Relaxed structures from a DFT study of these cases, among others:
- the reaction H(surface) + HI(g) → I(surface) + H2(g) on Si0.5Ge0.5(100)-(2×1), with one H on each dimer atom, after replacing 0.8 H per nm² by I
- the reaction H(surface) + 1/2 I2(g) → I(surface) + 1/2 H2(g) on Si0.5Ge0.5(100)-(2×1), with one H on each dimer atom, after replacing 0.8 H per nm² by I
- the removal of one surface atom as GeI(g) on Si0.5Ge0.5(100)-(2×1), with one H on each dimer atom, after replacing 0.8 H per nm² by I
- the removal of one surface atom as SiH(g) on Si0.5Ge0.5(100)-(2×1), with one H on each dimer atom
- the removal of one surface atom as GeH(g) on Si0.5Ge0.5(100)-(2×1), with one H on each dimer atom
- the reaction H(surface) + HI(g) → I(surface) + H2(g) on Si0.5Ge0.5(100)-(2×1), with one H on each dimer atom, after replacing 1.6 H per nm² by I
- the reaction H(surface) + 1/2 I2(g) → I(surface) + 1/2 H2(g) on Si0.5Ge0.5(100)-(2×1), with one H on each dimer atom, after replacing 1.6 H per nm² by I
- the removal of one surface atom as GeI(g) on Si0.5Ge0.5(100)-(2×1), with one H on each dimer atom, after replacing 1.6 H per nm² by I

They can include metastable forms and reference structures, such as a clean host or a free molecule. Learned potentials proposed many of the starting structures, and made any amorphous part.

The surface at one coverage (Ge28H23ISi28), relaxed in r2SCAN+rVV10 with the first 32 atoms held:
80
Lattice="11.0667 0 0 0 11.0667 0 0 0 30" pbc="T T F"
H 3.598 0.842 2.015
H 9.121 0.841 2.006
H 4.704 1.916 2.021
H 10.257 1.954 2.036
H 0.807 3.582 2.037
H 6.372 3.599 2.017
H 1.93 4.685 2.029
H 7.483 4.721 2.046
H 9.133 6.326 2.044
H 3.584 6.371 2
H 4.724 7.489 2.036
H 10.237 7.505 2.044
H 0.831 9.102 2.049
H 6.342 9.119 2.042
H 1.928 10.234 2.017
H 7.467 10.225 2.018
Ge 2.767 0 2.959
Ge 8.3 0 2.959
Si 0 2.767 2.959
Ge 5.533 2.767 2.959
Ge 2.767 5.533 2.959
Si 8.3 5.533 2.959
Si 0 8.3 2.959
Si 5.533 8.3 2.959
Si 1.383 1.383 4.343
Ge 6.917 1.383 4.343
Si 4.15 4.15 4.343
Ge 9.683 4.15 4.343
Si 1.383 6.917 4.343
Si 6.917 6.917 4.343
Ge 4.15 9.683 4.343
Ge 9.683 9.683 4.343
Si 2.725 2.807 5.672
Si 0.05 5.513 5.703
Ge 5.532 5.535 5.721
Ge 2.754 8.278 5.742
Si 8.258 8.303 5.686
Si 5.55 11.047 5.715
Ge 11.065 0.045 5.76
Ge 8.333 2.74 5.787
Ge 4.115 1.383 6.983
Ge 9.666 6.903 6.984
Si 1.37 4.128 7.132
Si 6.934 4.165 7.057
Si 1.396 9.702 7.056
Si 9.716 1.398 7.229
Ge 4.163 6.922 7.224
Ge 6.905 9.664 7.167
Ge 5.532 2.78 8.359
Si 8.276 5.549 8.354
Ge 11.052 8.327 8.362
Si 2.768 11.058 8.357
Si 0.046 2.759 8.575
Ge 2.726 5.495 8.614
Si 5.537 8.311 8.644
Ge 8.347 11.049 8.631
Si 1.46 1.285 9.827
Ge 9.655 4.251 9.833
Si 6.99 6.846 9.846
Si 4.079 9.778 9.84
Ge 6.815 1.413 9.912
Ge 4.22 4.076 9.946
Ge 1.284 6.989 9.925
Si 9.784 9.605 9.917
Si 4.989 0.457 11.12
Ge 7.766 3.329 11.088
Si 6.05 5.092 11.11
Si 10.527 6.053 11.141
Ge 8.8 7.782 11.129
Ge 2.264 8.877 11.124
Si 0.508 10.593 11.08
Ge 3.256 2.18 11.152
H 5.358 0.044 12.504
H 5.742 5.464 12.52
H 10.873 5.643 12.531
H 0.165 11.004 12.472
H 2.828 2.53 12.584
H 8.372 8.154 12.555
H 2.666 8.53 12.566
I 8.457 2.727 13.475

The surface at one coverage (Ge28H22I2Si28), relaxed in r2SCAN+rVV10 with the first 32 atoms held:
80
Lattice="11.0667 0 0 0 11.0667 0 0 0 30" pbc="T T F"
H 3.598 0.842 2.015
H 9.121 0.841 2.006
H 4.704 1.916 2.021
H 10.257 1.954 2.036
H 0.807 3.582 2.037
H 6.372 3.599 2.017
H 1.93 4.685 2.029
H 7.483 4.721 2.046
H 9.133 6.326 2.044
H 3.584 6.371 2
H 4.724 7.489 2.036
H 10.237 7.505 2.044
H 0.831 9.102 2.049
H 6.342 9.119 2.042
H 1.928 10.234 2.017
H 7.467 10.225 2.018
Ge 2.767 0 2.959
Ge 8.3 0 2.959
Si 0 2.767 2.959
Ge 5.533 2.767 2.959
Ge 2.767 5.533 2.959
Si 8.3 5.533 2.959
Si 0 8.3 2.959
Si 5.533 8.3 2.959
Si 1.383 1.383 4.343
Ge 6.917 1.383 4.343
Si 4.15 4.15 4.343
Ge 9.683 4.15 4.343
Si 1.383 6.917 4.343
Si 6.917 6.917 4.343
Ge 4.15 9.683 4.343
Ge 9.683 9.683 4.343
Si 2.725 2.806 5.67
Si 0.05 5.513 5.704
Ge 5.533 5.534 5.721
Ge 2.754 8.278 5.743
Si 8.258 8.303 5.684
Si 5.549 11.047 5.715
Ge 11.064 0.046 5.761
Ge 8.333 2.741 5.788
Ge 4.116 1.387 6.983
Ge 9.662 6.902 6.984
Si 1.369 4.125 7.129
Si 6.934 4.166 7.06
Si 1.396 9.703 7.056
Si 9.715 1.398 7.232
Ge 4.164 6.92 7.224
Ge 6.908 9.664 7.164
Ge 5.531 2.782 8.362
Si 8.275 5.549 8.358
Ge 11.047 8.332 8.36
Si 2.765 11.062 8.356
Si 0.044 2.762 8.577
Ge 2.733 5.483 8.609
Si 5.546 8.305 8.64
Ge 8.343 11.05 8.633
Si 1.46 1.291 9.831
Ge 9.653 4.251 9.838
Si 4.103 9.79 9.824
Ge 6.812 1.414 9.915
Si 6.992 6.843 9.855
Ge 1.272 6.963 9.907
Si 9.777 9.606 9.921
Ge 4.222 4.074 9.955
Si 4.992 0.457 11.13
Ge 7.765 3.328 11.093
Si 6.049 5.093 11.123
Ge 8.8 7.782 11.139
Ge 2.253 8.879 11.054
Si 0.494 10.606 11.081
Ge 3.257 2.178 11.162
Si 10.524 6.051 11.152
H 5.366 0.033 12.507
H 5.742 5.463 12.532
H 10.886 5.64 12.536
H 0.189 10.98 12.49
H 2.826 2.528 12.592
H 8.372 8.157 12.563
I 2.968 8.262 13.427
I 8.466 2.714 13.469

The surface at one coverage (Ge28H20I4Si28), relaxed in r2SCAN+rVV10 with the first 32 atoms held:
80
Lattice="11.0667 0 0 0 11.0667 0 0 0 30" pbc="T T F"
H 3.598 0.842 2.015
H 9.121 0.841 2.006
H 4.704 1.916 2.021
H 10.257 1.954 2.036
H 0.807 3.582 2.037
H 6.372 3.599 2.017
H 1.93 4.685 2.029
H 7.483 4.721 2.046
H 9.133 6.326 2.044
H 3.584 6.371 2
H 4.724 7.489 2.036
H 10.237 7.505 2.044
H 0.831 9.102 2.049
H 6.342 9.119 2.042
H 1.928 10.234 2.017
H 7.467 10.225 2.018
Ge 2.767 0 2.959
Ge 8.3 0 2.959
Si 0 2.767 2.959
Ge 5.533 2.767 2.959
Ge 2.767 5.533 2.959
Si 8.3 5.533 2.959
Si 0 8.3 2.959
Si 5.533 8.3 2.959
Si 1.383 1.383 4.343
Ge 6.917 1.383 4.343
Si 4.15 4.15 4.343
Ge 9.683 4.15 4.343
Si 1.383 6.917 4.343
Si 6.917 6.917 4.343
Ge 4.15 9.683 4.343
Ge 9.683 9.683 4.343
Si 2.725 2.806 5.672
Si 0.05 5.513 5.704
Ge 5.534 5.533 5.723
Ge 2.754 8.279 5.739
Si 8.258 8.303 5.686
Si 5.549 11.047 5.716
Ge 11.065 0.046 5.763
Ge 8.332 2.741 5.785
Ge 4.116 1.385 6.985
Ge 9.662 6.901 6.985
Si 1.369 4.125 7.131
Si 6.937 4.162 7.06
Si 1.4 9.701 7.056
Si 9.713 1.4 7.227
Ge 4.162 6.924 7.219
Ge 6.907 9.664 7.167
Ge 5.537 2.775 8.365
Si 8.28 5.543 8.361
Ge 11.053 8.325 8.361
Si 2.77 11.057 8.36
Si 0.036 2.765 8.575
Ge 2.729 5.492 8.606
Si 5.538 8.308 8.64
Ge 8.339 11.06 8.631
Si 1.439 1.28 9.818
Si 6.972 6.831 9.842
Si 4.101 9.786 9.838
Ge 6.817 1.417 9.932
Ge 4.235 4.098 9.94
Ge 9.651 4.246 9.851
Ge 1.277 6.966 9.921
Si 9.792 9.63 9.905
Si 5.005 0.445 11.147
Ge 3.267 2.178 11.101
Ge 7.767 3.329 11.12
Si 6.051 5.094 11.142
Ge 8.811 7.777 11.074
Ge 2.255 8.88 11.08
Si 0.495 10.607 11.101
Si 10.539 6.037 11.166
H 5.34 0.057 12.542
H 5.722 5.48 12.54
H 0.168 10.998 12.499
H 10.862 5.663 12.568
I 2.492 2.82 13.437
I 2.979 8.248 13.435
I 8.042 8.476 13.398
I 8.477 2.713 13.481

The surface at one coverage (Ge28H18I6Si28), relaxed in r2SCAN+rVV10 with the first 32 atoms held:
80
Lattice="11.0667 0 0 0 11.0667 0 0 0 30" pbc="T T F"
H 3.598 0.842 2.015
H 9.121 0.841 2.006
H 4.704 1.916 2.021
H 10.257 1.954 2.036
H 0.807 3.582 2.037
H 6.372 3.599 2.017
H 1.93 4.685 2.029
H 7.483 4.721 2.046
H 9.133 6.326 2.044
H 3.584 6.371 2
H 4.724 7.489 2.036
H 10.237 7.505 2.044
H 0.831 9.102 2.049
H 6.342 9.119 2.042
H 1.928 10.234 2.017
H 7.467 10.225 2.018
Ge 2.767 0 2.959
Ge 8.3 0 2.959
Si 0 2.767 2.959
Ge 5.533 2.767 2.959
Ge 2.767 5.533 2.959
Si 8.3 5.533 2.959
Si 0 8.3 2.959
Si 5.533 8.3 2.959
Si 1.383 1.383 4.343
Ge 6.917 1.383 4.343
Si 4.15 4.15 4.343
Ge 9.683 4.15 4.343
Si 1.383 6.917 4.343
Si 6.917 6.917 4.343
Ge 4.15 9.683 4.343
Ge 9.683 9.683 4.343
Si 2.721 2.811 5.671
Si 0.049 5.513 5.706
Ge 5.535 5.533 5.725
Ge 2.757 8.275 5.738
Si 8.262 8.295 5.69
Si 5.547 11.045 5.713
Ge 0 0.047 5.76
Ge 8.328 2.75 5.788
Ge 4.11 1.385 6.973
Ge 9.666 6.894 7.003
Si 1.406 9.701 7.047
Si 1.372 4.136 7.136
Si 6.933 4.17 7.075
Si 9.72 1.412 7.218
Ge 4.157 6.913 7.224
Ge 6.899 9.652 7.158
Ge 5.517 2.776 8.359
Si 8.279 5.544 8.396
Ge 0.008 8.323 8.361
Si 2.771 11.058 8.351
Si 0.047 2.775 8.575
Ge 2.727 5.493 8.636
Si 5.524 8.297 8.641
Ge 8.338 11.059 8.586
Si 1.446 1.286 9.808
Si 4.093 9.781 9.83
Ge 6.819 1.401 9.877
Ge 9.664 4.238 9.885
Si 6.957 6.839 9.872
Si 9.787 9.645 9.853
Ge 4.221 4.076 9.974
Ge 1.292 6.988 9.966
Si 5.04 0.419 11.116
Ge 3.286 2.12 11.128
Ge 7.784 3.26 11.112
Si 6.071 5.047 11.146
Ge 8.789 7.843 11.064
Ge 2.234 8.945 11.112
Si 0.458 10.637 11.07
Si 10.514 6.083 11.175
H 5.395 0.036 12.506
H 0.113 11.028 12.461
I 8.17 8.803 13.331
I 8.345 2.378 13.423
I 2.57 2.381 13.549
I 5.52 5.566 13.463
I 11.027 5.61 13.508
I 2.895 8.745 13.557

The surface at one coverage (Ge28H16I8Si28), relaxed in r2SCAN+rVV10 with the first 32 atoms held:
80
Lattice="11.0667 0 0 0 11.0667 0 0 0 30" pbc="T T F"
H 3.598 0.842 2.015
H 9.121 0.841 2.006
H 4.704 1.916 2.021
H 10.257 1.954 2.036
H 0.807 3.582 2.037
H 6.372 3.599 2.017
H 1.93 4.685 2.029
H 7.483 4.721 2.046
H 9.133 6.326 2.044
H 3.584 6.371 2
H 4.724 7.489 2.036
H 10.237 7.505 2.044
H 0.831 9.102 2.049
H 6.342 9.119 2.042
H 1.928 10.234 2.017
H 7.467 10.225 2.018
Ge 2.767 0 2.959
Ge 8.3 0 2.959
Si 0 2.767 2.959
Ge 5.533 2.767 2.959
Ge 2.767 5.533 2.959
Si 8.3 5.533 2.959
Si 0 8.3 2.959
Si 5.533 8.3 2.959
Si 1.383 1.383 4.343
Ge 6.917 1.383 4.343
Si 4.15 4.15 4.343
Ge 9.683 4.15 4.343
Si 1.383 6.917 4.343
Si 6.917 6.917 4.343
Ge 4.15 9.683 4.343
Ge 9.683 9.683 4.343
Si 2.723 2.805 5.682
Si 0.048 5.512 5.694
Ge 5.536 5.534 5.712
Si 8.255 8.302 5.696
Si 5.548 11.045 5.706
Ge 0 0.046 5.753
Ge 8.335 2.742 5.795
Ge 2.755 8.28 5.751
Ge 4.122 1.371 6.984
Ge 9.667 6.887 6.986
Si 1.354 4.136 7.13
Si 6.932 4.177 7.059
Si 1.392 9.713 7.06
Si 9.726 1.388 7.227
Ge 4.178 6.914 7.218
Ge 6.892 9.675 7.169
Ge 5.539 2.775 8.352
Si 8.277 5.546 8.377
Ge 11.05 8.324 8.355
Si 2.771 11.057 8.375
Si 0.035 2.765 8.578
Ge 2.729 5.495 8.596
Si 5.537 8.307 8.649
Ge 8.338 11.058 8.627
Si 1.464 1.317 9.825
Ge 6.857 1.456 9.917
Ge 4.195 4.062 9.917
Ge 9.619 4.206 9.862
Si 6.998 6.868 9.859
Ge 1.32 7.004 9.908
Si 9.75 9.592 9.894
Si 4.073 9.749 9.854
Si 5.977 5.139 11.05
Si 0.427 10.656 10.999
Si 5.066 0.409 11.051
Si 10.609 5.984 11.073
Ge 3.321 2.132 11.179
Ge 7.7 3.384 11.209
Ge 8.873 7.72 11.166
Ge 2.191 8.94 11.17
I 10.561 0.541 13.046
I 5.065 6.061 13.116
I 5.949 10.597 13.143
I 0.414 5.102 13.169
I 3.088 2.392 13.692
I 7.898 3.166 13.733
I 8.654 7.976 13.684
I 2.369 8.729 13.694
